First-principles data

According to MS-B86bl, a (110)-cut slab of NiAl5 (about 8 Å thick, with Co for the outermost Al) has a computed band gap of 0.0 eV.

At the HSE level, Nb2Co3Ag (Ama2) shows a computed band gap of 0.0 eV.

According to HISS, a (001)-cut slab of CaMgS2 (about 8 Å thick (on the ordered crystal's own axes)) has a computed band gap of 4.6 eV.

At the r²SCAN level, Al(Y)^{0} (next to 2 Al and 5 Ga) in ordered YGa0.75Al0.25 (Pmm2) (32-atom cell, from the pure elements) shows a formation energy of 1.9 eV.

At the r²SCAN level, Ge(Al)^{0} in YAlGe (I4/mmm) (30-atom cell, from the pure elements) shows a formation energy of 0.6 eV.

According to GGA-PBEsol, Bi(Sb) (site 2 of 3) in In2Al2PSb3 (P1) (1 in 12) has a substitution energy of 0.5 eV.

At the GGA-PBEsol level, a neutral N interstitial in Cr3NbTi2N6 (P3m1) (48-atom cell) shows a density of states within about 0.4 eV of the Fermi level of 0.490 states/eV per atom, a spin polarisation near the Fermi level of 22.33 %, a net spin moment of the cell of 26.12 μB and a largest spin moment on one atom of 2.045 μB.

According to GGA-PBEsol, Y6CSe5(010) surface (C2/m) (17.8 Å film) has a surface energy of 0.9 J/m².

At the PET-OMat-S (machine-learned potential) level, LiFeO3 (Pnna) (remark: not the ground state) shows a volume of 10 Å³ per atom.

At the HSE03 level, Hg4S2SeTe (I-42m) shows a computed gap between filled and empty levels of 0.000 eV.

According to WC, a neutral Ti vacancy (site 1 of 4) in Ti5Nb3C4 (Cm) (24-atom cell) has a density of states within about 0.4 eV of the Fermi level of 0.635 states/eV per atom.

According to DFT-LDA, Sb(Si) in CdSiP2 (cadmium silicon diphosphide) (I-42d) (1 in 8) (remark: doubtful: it includes the strain energy of another functional's geometry) has a substitution energy of 2.3 eV.